Simulation summary

[HSE06] HfO2 (Pca21), Sc on Hf's site next to Y on Hf's site: pair binding energy (EF at midgap, > 0 is attractive) = -0.13 eV, pair binding energy (EF at the CBM, > 0 is attractive) = -0.13 eV